DFT-PBEsol predicts that CaAg2Ga (space group R-3m) (remark: without LO-TO splitting) has a highest zone-center phonon of 204 cm-1.
PET-OMat-S (machine-learned potential) predicts that RhNi4Cu4 (space group I4/mmm) (remark: without LO-TO splitting) has a highest zone-center phonon of 250 cm-1.